Simulation summary

D019 Mg₃Sn (0001), film thickness 10.4 Å / DFT-PBEsol / WF: 3.70 eV
SrMg2FeH8 (space group P-3m1), (10-10) surface, 3.9 Å film / MS2 (remark: doubtful) / electron affinity χ: 1.55 eV
CuPt-ordered InGaSb2 (space group R3m) / DFT (LDA) (remark: doubtful) / mean density of states in a window of roughly ±0.2 eV centred on EF: 0.026 states/eV per atom
orthorhombic Ga₂AlSb₃ (110) (space group No. 20), film thickness 11.6 Å / DFT-PBEsol / ⟨dNN⟩: 2.669 Å / vertical distance between the film's topmost and bottommost nuclei: 10.46 Å / minimum nearest-neighbour distance: 2.635 Å
orthorhombic ordered AlP₀.₇₅As₀.₂₅ (space group No. 24) / DFT-PBE / average ε∞: 8.459
Mn2AsPS6, sheet / hybrid DFT (HSE06) / magnetic moment: 0.40 μB/atom
monoclinic ordered MoS₁.₅Se₀.₅ (space group No. 6), Vac_Se⁰, supercell size: 36 atoms, reference: pure elements / rVV10 / E_form: 2.37 eV
monoclinic Ta₃V (space group No. 10), Va_Ta⁰ (14-fold site), 32-atom supercell under -0.8% (001) biaxial strain ({211} of the parent cubic lattice) / r2SCAN+SOC / mean density of states in a window of roughly ±0.4 eV centred on EF: 1.275 states/eV per atom